Crystal  Space group  Functional  Gd spin moment magnitude (with SOC) [Bohr magnetons]  C spin moment magnitude (with SOC) [Bohr magnetons]  Total spin magnetization with SOC [μB per formula unit]
Gd2CI  P63/mmc  r²SCAN  7.03  0.23  14.75